Simulation summary

We ran r²SCAN on Cd3Rh2Ti3 [P4/mmm] and found that its theoretical density is 8.23 g/cm3, its decomposition energy (negative if stable) is 29 meV per atom, its E_coh per atom is 3.93 eV per atom and its DOS at E_F is 0.44 per eV per atom.

When OSi24Y8 [Pm] (ISPIN = 1) is calculated with r²SCAN, the theoretical density is 4.05 g/cm3, the E_coh per atom is 4.90 eV per atom and the DOS at E_F is 0.303 per eV per atom.

We ran r²SCAN on GeOsZr [P-62m] and found that its theoretical density is 11.79 g/cm3, its decomposition energy (negative if stable) is 21 meV per atom, its E_coh per atom is 6.55 eV per atom and its DOS at E_F is 0.45 per eV per atom.

We ran r2SCAN+rVV10 on Ba3Fe2O6 [I4/mmm] and found that its theoretical density is 6.10 g/cm3, its decomposition energy (negative if stable) is -18 meV per atom and its E_coh per atom is 5.55 eV per atom.